When Ga migration by the interstitial mechanism in HfZrO4 (space group Pc) (an ordered alloy, path: the lowest for long-range travel along one line, charge +3) is calculated with HSE06 (remark: not checked against measurements), the E_mig is 2.17 eV. When zinc hopping between interstitial positions in diamond-cubic Ge (space group Fd-3m) (path: the lowest for long-range travel, charge +2) is calculated with PBEsol, the E_mig is 0.21 eV. When lithium hopping between interstitial positions in titanium silicide (Ti5Si3) (space group P63/mcm) is calculated with RPBE on r2SCAN geometries (remark: not checked against measurements), the diffusion barrier along [001] is 0.28 eV, the migration barrier in all three dimensions is 2.13 eV and the transition-state solution energy of Li, highest saddle, vs. elemental bulk Li is 2.15 eV. When Ru vacancy in Ru (space group P63/mmc) (in a larger cell of 250 sites) is calculated with r2SCAN (remark: this method missed its lab check on diffusion in compounds, but not in pure metals), the activation energy for migration within the ab plane is 2.39 eV and the migration energy E_m (∥ c) is 2.46 eV. When molybdenum hopping between interstitial positions in niobium nitride (NbN) (space group P-6m2) is calculated with RPBE on r2SCAN geometries (remark: not checked against measurements), the diffusion barrier along [001] is 1.80 eV, the migration barrier in all three dimensions is 2.08 eV and the transition-state solution energy of Mo, highest saddle, vs. elemental bulk Mo is 12.85 eV. When diffusion of the Al self-interstitial in bulk IrAl is calculated with r2SCAN (remark: this method missed its lab check), the E_mig is 0.58 eV. When silicon diffusing by the vacancy mechanism in molybdenum nitride (Mo2N) (space group I41/amd) (substituting for Mo, as a complex with a vacant Mo site) is calculated with RPBE on r2SCAN geometries (remark: not checked against measurements; the host's order may not be its lowest; the perfect host can distort, which makes this less sure; the ideal crystal is unstable in this method; activation energies built on it missed their lab check), the migration barrier in all three dimensions is 2.28 eV and the peak energy of the highest impurity–vacancy exchange step, measured from the most strongly bound impurity–vacancy pair is 2.08 eV. When the Al vacancy on the Al-terminated (100) surface of CsCl-type NiAl (bulk-truncated surface, most stable termination) is calculated with PBEsol (remark: the same calculation in r2SCAN missed its lab check on pure metals' adatoms; this ideal face wouldn't be stable in equilibrium), the energy barrier to migration is 0.74 eV. We ran optB86b-vdW on r2SCAN geometries on nickel diffusing by the vacancy mechanism in tantalum nitride (Ta4N3) (space group I4/mmm) (ordered-alloy cell, substitutional defect at Ta as a complex with a Ta monovacancy) (remark: not checked against measurements; activation energies built on it missed their lab check) and found that its E_m in the (001) plane is 4.11 eV, its upper-bound activation energy for migration in three dimensions is 4.25 eV and its peak energy of the highest impurity–vacancy exchange step, measured from the most strongly bound impurity–vacancy pair is 1.10 eV. We ran PBEsol on the Zr vacancy on the Zr-terminated (110) surface of CuAl2-type Zr2Si (bulk-truncated surface, most stable termination) (remark: the same calculation in r2SCAN missed its lab check on pure metals' adatoms; this ideal face wouldn't be stable in equilibrium) and found that its activation energy for migration along [001] is 2.28 eV, its E_f + E_m, diffusion ∥ [001], stoichiometric, 300 °C is 3.09 eV, its E_m (⊥ [001]) is 3.09 eV and its Q_⊥ (E_f + E_m) for diffusion perpendicular to [001], stoichiometric crystal at 300 °C is 3.91 eV. When silicon diffusing by the vacancy mechanism in tantalum carbide (Ta2C) (space group P-3m1) (substituting for Ta, as a complex with a vacant Ta site) is calculated with HSE06 on r2SCAN geometries (remark: not checked against measurements; a hybrid on so coarse a k-mesh is unreliable in a metal; activation energies built on it missed their lab check), the E_m in the (001) plane is 3.93 eV and the peak energy of the highest impurity–vacancy exchange step, measured from the most strongly bound impurity–vacancy pair is 3.93 eV. We ran PBEsol on diffusion of the interstitial H along the Σ5 (210)[001] symmetric tilt grain boundary in diamond-cubic Si (with charge +1) (remark: not checked against measurements; no finite-size charge correction) and found that its migration energy barrier in the [001] direction is 0.47 eV, its migration energy barrier in the [1-20] direction is 0.56 eV and its lowest-direction migration energy relative to bulk is 0.16 eV. When sodium hopping between interstitial positions in monoclinic Ga2O3 (path: the lowest for long-range travel along one line, charge +1) is calculated with r2SCAN (remark: not checked against measurements), the E_mig is 0.40 eV, the migration volume ΔV_m = ∂E_m/∂P is 1.2 Å³, the rate of change of the diffusion barrier with equibiaxial tensile strain in the (001) plane is -8 meV/% and the dE_m/dε (uniaxial stress ∥ [100], tensile ε > 0) is -32 meV/%. When the Si vacancy on Ni/Si-terminated δ-Ni2Si(101) (bulk-truncated surface, most stable termination) is calculated with r2SCAN (remark: this method missed its lab check on pure metals' adatoms; may include the magnetism of the slab's underside; uses lower magnetic states in which it wasn't relaxed), the activation energy for migration along [010] is 1.49 eV and the E_f + E_m, diffusion ∥ [010], stoichiometric, 300 °C is 2.39 eV. We ran RPBE on r2SCAN geometries on silver hopping between interstitial positions in titanium carbide (TiC) (space group Fm-3m) (remark: not checked against measurements) and found that its migration barrier in all three dimensions is 3.87 eV, its transition-state solution energy of Ag, highest saddle, vs. elemental bulk Ag is 11.26 eV, its true interstitial energy above the ground-state configuration on a host lattice site is 3.26 eV and its E_m for the direct interstitial mechanism, solute never residing on a host site is 0.86 eV. We ran HSE06 on vacancy-mediated silicon diffusion on the hafnium sublattice in hafnium oxide (HfO2) (space group Pca21) (path: the lowest for long-range travel along one line, charge -4) (remark: not checked against measurements) and found that its E_mig is 3.66 eV. When nitrogen hopping between interstitial positions in zincblende GaP (space group F-43m) (path: the lowest for long-range travel, charge -1) is calculated with PBEsol (remark: not checked against measurements), the E_mig is 1.64 eV, the migration volume ΔV_m = ∂E_m/∂P is 1.5 Å³, the biaxial strain sensitivity of the activation energy for migration, (001) plane, tension positive, signed minimum over orientations is -29 meV/%, the strain derivative of the migration barrier for biaxial strain in the (001) plane (tensile positive), maximum over orientations is 32 meV/%, the minimum strain derivative of the migration barrier over orientations, uniaxial stress along [110] (tensile strain positive) is -23 meV/% and the maximum strain derivative of the migration barrier over orientations, uniaxial stress along [110] (tensile strain positive) is 54 meV/%. We ran PBEsol on a nickel-site vacancy in Al-Ni compound Al3Ni (space group Pnma) (remark: the same calculation in r2SCAN missed its lab check on diffusion in compounds) and found that its migration energy along the b axis is 2.28 eV and its E_f + E_m for diffusion along [010], stoichiometric crystal at 300 °C is 3.34 eV. We ran PBEsol on r2SCAN geometries on cobalt diffusing by the vacancy mechanism in vanadium nitride (VN) (space group P-6m2) (substituting for N, as a complex with a vacant N site) (remark: not checked against measurements; an upper bound; a lower path may be missing; activation energies built on it missed their lab check) and found that its E_m in the (001) plane is 3.45 eV and its peak energy of the highest impurity–vacancy exchange step, measured from the most strongly bound impurity–vacancy pair is 1.58 eV. When diffusion of the Ti vacancy in bulk C54 TiSi2 is calculated with r2SCAN (remark: this method missed its lab check), the E_mig is 3.84 eV. We ran HSE06 on r2SCAN geometries on W migration by the interstitial mechanism in Nb2N (space group P-31m) (remark: not checked against measurements; a lower, disordered structure isn't counted; a lower path may be missing; a hybrid on so coarse a k-mesh is unreliable in a metal) and found that its E_m in the (001) plane is 1.48 eV. We ran PBEsol on r2SCAN geometries on iridium diffusing by the vacancy mechanism in Cu (space group Fm-3m) (substituting for Cu, as a complex with a vacant Cu site) (remark: not checked against measurements) and found that its migration barrier in all three dimensions is 1.54 eV, its peak energy of the highest impurity–vacancy exchange step, measured from the most strongly bound impurity–vacancy pair is 1.54 eV and its vacancy–solute binding energy, positive for attraction is 0.03 eV. We ran RPBE on an Ir vacancy in the (210) surface of fcc Ir (larger 180-site slab cell, bulk-terminated surface) (remark: the same calculation in r2SCAN missed its lab check on pure metals' adatoms; this ideal face wouldn't be stable in equilibrium) and found that its activation energy for migration along [001] is 1.28 eV and its E_m (⊥ [001]) is 1.32 eV. When Mn migration by the interstitial mechanism in bixbyite In2O3 (space group Ia-3) (path: the lowest for long-range travel, charge +3) is calculated with r2SCAN (remark: depends on the cell's size; not checked against measurements), the E_mig is 0.74 eV. We ran HSE06 on Pd migration by the interstitial mechanism in C (space group Fd-3m) (path: the lowest for long-range travel, charge 0) and found that its E_mig is 3.99 eV. When boron hopping between interstitial positions in β-Si3N4 (path: the lowest for long-range travel along one line, charge +1) is calculated with PBEsol (remark: not checked against measurements), the E_mig is 1.19 eV, the migration volume ΔV_m = ∂E_m/∂P is 6.2 Å³, the rate of change of the diffusion barrier with equibiaxial tensile strain in the (001) plane is -204 meV/%, the minimum strain derivative of the migration barrier over orientations, uniaxial stress along [100] (tensile strain positive) is -173 meV/% and the maximum strain derivative of the migration barrier over orientations, uniaxial stress along [100] (tensile strain positive) is 74 meV/%. When Si–vacancy pair on the Nb sublattice in niobium silicide (NbSi2) (space group P6222) is calculated with RPBE (remark: the same calculation in r2SCAN missed its lab check on diffusion in compounds; a lower path may exist), the activation energy for migration within the ab plane is 4.22 eV, the E_a for diffusion in the a–b plane, formation energy included, stoichiometric material at 300 °C is 9.19 eV, the diffusion barrier within the basal plane with the lowest metastable state along the pathway as the energy zero is 4.08 eV, the migration energy E_m (∥ c) is 3.82 eV and the defect formation energy plus migration barrier along the c axis, stoichiometric crystal at 300 °C is 8.79 eV. We ran r2SCAN on the Al vacancy on Al/Lu-terminated C15 Al2Lu(110) (ideal cut, lowest-energy termination) (remark: this method missed its lab check on pure metals' adatoms; its lowest form is Al vacancy plus Al on Lu's site plus Lu on Al's site; a lower path may exist; uses lower magnetic states in which it wasn't relaxed; a lower electronic state may exist; this ideal face wouldn't be stable in equilibrium) and found that its E_m (⊥ [-110]) is 2.41 eV, its Q_⊥ (E_f + E_m) for diffusion perpendicular to [-110], stoichiometric crystal at 300 °C is 3.19 eV and its saddle-point energy for migration across [-110] relative to the path's lowest metastable state is 2.32 eV. We ran RPBE on r2SCAN geometries on molybdenum hopping between interstitial positions in tungsten nitride (WN) (space group Pm-3m) (remark: not checked against measurements; a lower path may be missing) and found that its migration barrier in all three dimensions is 5.30 eV and its transition-state solution energy of Mo, highest saddle, vs. elemental bulk Mo is 5.82 eV. We ran PBEsol on Rh–vacancy pair on the Si sublattice in rhodium silicide (Rh2Si) (space group Pnma) (remark: the same calculation in r2SCAN missed its lab check on diffusion in compounds; a lower path may exist) and found that its activation energy for migration along [100] is 2.72 eV, its diffusion activation energy Q along the a axis, defect formation plus migration, stoichiometric composition at 300 °C is 5.87 eV, its migration barrier along the a axis relative to the lowest metastable state on the path is 2.63 eV, its migration energy along the b axis is 2.57 eV, its E_f + E_m for diffusion along [010], stoichiometric crystal at 300 °C is 5.72 eV and its migration energy E_m (∥ c) is 3.01 eV. When vacancy-mediated aluminum diffusion on the molybdenum sublattice in body-centered cubic Mo (path: the lowest for long-range travel) is calculated with r2SCAN, the E_mig is 1.55 eV. When copper hopping between interstitial positions in hexagonal GeO2 (path: the lowest for long-range travel along one line, charge +1) is calculated with HSE06 (remark: not checked against measurements), the E_mig is 0.14 eV, the migration volume ΔV_m = ∂E_m/∂P is 1.1 Å³, the rate of change of the diffusion barrier with equibiaxial tensile strain in the (001) plane is -8 meV/%, the minimum strain derivative of the migration barrier over orientations, uniaxial stress along [100] (tensile strain positive) is -20 meV/% and the maximum strain derivative of the migration barrier over orientations, uniaxial stress along [100] (tensile strain positive) is 5 meV/%.